{"formula": "Bi2Te3-type In2Te3", "sg": "R-3m", "case": "Ti substituting for In, 1 in 14", "xc": "r2SCAN", "density of states N(E) averaged over approximately E_F ± 0.4 eV [states/eV per atom]": 0.270}
{"formula": "NbS2", "sg": "P-6m2", "case": "sheet, 2 layers", "xc": "rVV10", "density of states N(E) averaged over approximately E_F ± 0.2 eV [states/eV per atom]": 0.946}
{"formula": "BaAu₃Ga₂", "sg": "P6/mmm", "case": "In_{Au}, 1 of 18 replaced", "xc": "r2SCAN+SOC", "density of states N(E) averaged over approximately E_F ± 0.4 eV [states/eV per atom]": 0.398}
{"formula": "Hf₆NiTe₂", "sg": "P31m", "case": "neutral Teᵢ, cell size N_atoms = 27", "xc": "HSE06", "density of states N(E) averaged over approximately E_F ± 0.4 eV [states/eV per atom]": 0.549}
{"formula": "Ga5Al2P3Sb4", "sg": "Cm", "case": "Ge substituting for Ga (site 3 of 5), 1 in 15", "xc": "r2SCAN", "cell parameter a [Å]": 7.182, "unit-cell edge length b [Å]": 4.143, "unit cell dimension c [Å]": 23.89, "⟨d⟩ from the doped site to its 4 NNs [Å]": 2.652, "volume change per atom [%]": 0.462}
{"formula": "AgHg₃BiO₆", "sg": "R3̄c", "xc": "r2SCAN", "ρ [g/cm³]": 9.475, "average nearest-neighbor distance [Å]": 2.107, "cell parameter a [Å]": 9.840, "unit cell dimension c [Å]": 12.72, "average distance from Bi to its 6 nearest neighbors [Å]": 2.123}
{"formula": "Ag₂GeTe₃", "sg": "Cmc2₁", "xc": "HSE06", "average volume per atom [Å3/atom]": 31.5}
{"formula": "Ti₃TaMo₈", "sg": "Immm", "xc": "PET-OMat-S (machine-learned potential)", "Hill shear modulus [GPa]": 70.48, "E_Hill [GPa]": 189.5, "Poisson's ratio ν_H in the Hill approximation": 0.344, "polycrystalline P-wave velocity [km s⁻¹]": 5.603, "v_t (polycrystal) [km s⁻¹]": 2.731, "Debye temperature from elastic constants [K]": 362.6}
{"formula": "Ni₂Nb₄S₈Te₃Se", "sg": "P1", "xc": "r2SCAN", "remark": "doubtful: it includes the strain energy of another functional's geometry", "mixing enthalpy with respect to C2/m NiNb₂S₄Se₂ and C2/m NiNb₂S₄Te₂ [meV/atom]": -0.178}
{"formula": "NbRu₂Al", "sg": "Fm3̄m", "case": "W_{Nb}, 1 of 8 replaced", "xc": "PBEsol", "density of states N(E) averaged over approximately E_F ± 0.4 eV [states/eV per atom]": 0.218}
{"formula": "SrMgZnGa₂", "sg": "I4̄m2", "xc": "HSE06", "ΔH_f [eV atom⁻¹]": -0.35}
{"formula": "Hf₂AsP", "sg": "R3m", "case": "neutral Cᵢ, pure-element reservoirs, 52-atom supercell", "xc": "MACE-MPA-0 (machine-learned potential)", "E_form [eV]": 2.42}
{"formula": "tungsten diphosphide", "sg": "Cmc2₁", "case": "Li_{W}, 12.5% Li substitution", "xc": "r2SCAN", "cell parameter a [Å]": 3.161, "unit-cell edge length b [Å]": 11.26, "unit cell dimension c [Å]": 5.011, "⟨d⟩ from the doped site to its 7 NNs [Å]": 2.534, "volume change per atom [%]": 0.543}
{"formula": "La₂TaNbO₈", "sg": "C2", "case": "As_{O} (site 1 of 4), 1 of 16 replaced", "xc": "HSE06", "computed gap between the highest occupied and lowest unoccupied levels [eV]": 1.573, "net spin magnetic moment per cell [Bohr magnetons]": 1, "largest atomic spin magnetic moment [Bohr magnetons]": 0.372}
{"formula": "SrHN", "sg": "I4mm", "case": "(110) surface, 10.6 Å film", "xc": "r2SCAN", "E_vac − E_VBM [eV]": 2.37}
{"formula": "TiV₂MoN₄", "sg": "P3m1", "case": "Ta_{Mo}, 1 of 4 replaced", "xc": "PBEsol", "substitutional energy [eV]": -1.25}